Calculated properties

Cu$_4$PdY$_5$ (P4/mmm, tetragonal), (110) slab, d$_{slab}$ = 4.9 Å by DFT (PBEsol) → surface energy σ 1.16 J m-2
chalcopyrite MgGeP$_2$, silicon replacing magnesium, 1 of 8 replaced by DFT (PBEsol) → ΔE$_{sub}$ 1.99 eV
B2 NiAl (Pm-3m), Re substituting for Ni, 1 in 16 by vdW-DF → density of states within about 0.4 eV of the Fermi energy 0.461 states/eV per atom
In$_3$Au$_2$Sb (P$\bar{4}$m2, tetragonal) by DFT (PBEsol) → density of states within about 0.4 eV of the Fermi energy 0.354 states/eV per atom, VRH shear modulus G 16.68 GPa, Young's modulus (Voigt–Reuss–Hill average) 46.57 GPa, elastic stiffness c11 95.34 GPa, elastic stiffness c12 69.21 GPa, elastic stiffness c13 60.33 GPa
Sn$_2$VO$_6$ (C2/m, monoclinic) by HISS → VRH shear modulus G 75.48 GPa, Young's modulus (Voigt–Reuss–Hill average) 197.5 GPa, largest normal-mode wavenumber at the simulation cell's Brillouin-zone center 839.4 cm-1, maximum spin magnetic moment on a single atom 0.868 μ_B, mixing energy relative to SnO$_2$ and VO$_2$ in the C2/m structure 12.09 meV/atom, ν$_{VRH}$ 0.308
famatinite Cu$_3$SbS$_4$, tin replacing copper (site 2 of 2), 1 of 12 replaced by DFT (PBEsol) → ΔE$_{sub}$ 0.94 eV
Zn$_6$Ag$_6$Sr (C2/m, monoclinic), neutral zinc vacancy defect (site 1 of 2), 26-atom cell, chemical potentials of the pure elements by AM05 (remark: doubtful: it includes the strain energy of another functional's geometry) → E$_{form}$ 1.50 eV
antifluorite Li$_2$S, (110) slab, d$_{slab}$ = 22.1 Å by PBEsol+D3(BJ) → surface energy σ 0.91 J m-2
Ir2CoZn (Cm), In substituting for Zn, 1 in 9 by DFT (PBEsol) → density of states within about 0.4 eV of the Fermi energy 0.943 states/eV per atom, DOS spin polarization near E$_F$ -21.04 %, net magnetic moment of the simulation cell (spin only) 19.29 μ_B, maximum spin magnetic moment on a single atom 1.725 μ_B
Al$_2$BeTe$_4$ (I$\bar{4}$, tetragonal), neutral xenon interstitial, 35-atom simulation cell by HSE06 hybrid DFT → calculated largest spacing between adjacent energy levels near the Fermi level 1.449 eV, calculated HOMO-LUMO gap 1.449 eV
Ga$_7$Te$_{10}$ (R32, rhombohedral), neutral gallium vacancy defect (site 3 of 3), 34-atom host supercell, Ga-rich regime by PBEsol+D3 (remark: doubtful: it includes the strain energy of another functional's geometry) → E$_{form}$ 1.85 eV
ZnLiKTe$_2$ (I$\bar{4}$m2, tetragonal), (100) slab, d$_{slab}$ = 13.0 Å by r2SCAN+D3(BJ)-ATM → IP 4.42 eV
Zn$_9$AgIr$_2$ (P4/mmm, tetragonal), nickel replacing zinc (site 1 of 4), 1 of 36 replaced by r2SCAN meta-GGA → lattice parameter a 3.820 Å, unit-cell edge length c 11.42 Å, avg. dopant–NN distance (12 neighbors) 2.701 Å, per-atom volume change ΔV/V$_0$ -0.740 %
Nb$_4$TaCN$_4$ (I4mm, tetragonal), neutral nitrogen vacancy defect (site 3 of 4), 50-atom simulation cell by HSE06 hybrid DFT (remark: doubtful: the average over energy may be far from the value at the Fermi level itself, and can even change the other way) → density of states within about 0.4 eV of the Fermi energy 0.275 states/eV per atom
Ti4Mo2CoNi (I4/mmm) by HSE06 hybrid DFT (remark: doubtful: it includes the strain energy of another functional's geometry) → formation energy -0.15 eV atom⁻¹
Sn$_6$LaMg (P4/mmm, tetragonal), neutral lanthanum vacancy defect, 32-atom cell, chemical potentials of the pure elements by r2SCAN-L (remark: doubtful: it includes the strain energy of another functional's geometry) → E$_{form}$ 3.09 eV
Ti2CuAl4 (R3m) by DFT (PBEsol) → cell volume per atom 15.5 Å^3/atom
half-Heusler NiMgSb, cadmium replacing magnesium, 1 of 8 replaced by HSE06 hybrid DFT → density of states within about 0.4 eV of the Fermi energy 0.361 states/eV per atom
NiRuMo (P2$_1$/m, monoclinic) by PBEsol+DMFT → calculated electronic band gap 0.00 eV
SrLaGe4 (I-4m2), neutral Sr vacancy, 30-atom cell by r2SCAN meta-GGA → density of states within about 0.4 eV of the Fermi energy 0.305 states/eV per atom
Ga$_6$Pt$_4$Ca (P$\bar{6}$m2, hexagonal), nickel replacing platinum (10-fold site), 1 of 12 replaced by MACE-MPA-0 (machine-learned potential) → ΔE$_{sub}$ 1.02 eV
Gd2Si2O7 (P21/c), (010) surface, 16.5 Å film by DFT (PBEsol) → surface energy σ 1.02 J m-2
Zr2IrZn (P21/m) by r2SCAN meta-GGA → lattice parameter a 5.617 Å, unit-cell parameter b 4.340 Å, unit-cell edge length c 6.739 Å, mass density 9.748 g cm⁻³, mean nearest-neighbor separation 2.730 Å, conventional unit cell angle β 114.1 degrees
Co$_3$Cr (P4/mmm, tetragonal), zinc replacing cobalt (next to 8 Co and 4 Cr), 1 of 24 replaced by MACE-MPA-0 (machine-learned potential) → ΔE$_{sub}$ 0.43 eV
Sc3Hf5N8 (R-3m), neutral Sc-on-Hf antisite (site 2 of 3), 32-atom cell by r2SCAN meta-GGA → density of states within about 0.4 eV of the Fermi energy 0.234 states/eV per atom
In$_2$Mg$_6$N (P4/mmm, tetragonal) by r2SCAN meta-GGA → density of states within about 0.4 eV of the Fermi energy 0.308 states/eV per atom
Cd$_6$S$_4$SeTe (R3, rhombohedral), neutral cadmium vacancy defect (next to 4 S), 24-atom cell, chemical potentials of the pure elements by DFT (PBEsol) → E$_{form}$ 3.74 eV
Heusler InCu$_2$Zr, (110) slab, d$_{slab}$ = 9.0 Å by vdW-DF-cx (remark: doubtful: it includes the strain energy of another functional's geometry) → surface energy σ 1.94 J m-2
cubic double perovskite MoYBa$_2$O$_6$, (110) slab, d$_{slab}$ = 11.8 Å by DFT-LDA → work function 2.68 eV
MoW$_4$Nb (P3m1, trigonal), neutral tungsten vacancy defect (next to 3 Mo, 2 Nb and 3 W), 36-atom simulation cell by DFT (PBEsol) → density of states within about 0.4 eV of the Fermi energy 0.521 states/eV per atom
ZnIr$_4$Ca$_2$Ge$_3$ (C222, orthorhombic), antimony replacing germanium (5-fold site), 1 of 9 replaced by MACE-MPA-0 (machine-learned potential) → ΔE$_{sub}$ 0.55 eV
Al$_3$Ni$_2$IrY$_3$ (P$\bar{6}$2m, hexagonal), (10$\bar{1}$0) slab, d$_{slab}$ = 6.0 Å by HSE06 hybrid DFT (remark: doubtful: it includes the strain energy of another functional's geometry) → surface energy σ 1.46 J m-2